DFT results

AgO2 (silver oxide) [Pa-3, #205]
functional: PBE
bulk elastic modulus: 77 GPa

Ba4Mo9S22 [Cm]
functional: r2SCAN+rVV10
bulk elastic modulus: 52 GPa

RbBaCuO2 (rubidium barium copper oxide) [Cmcm, #63], ISPIN = 1
functional: r2SCAN
bulk elastic modulus: 52 GPa

Mg-Ag-Ga compound Mg3Ag8Ga5 [I4/mmm, #139], ISPIN = 1
functional: r2SCAN
bulk elastic modulus: 82 GPa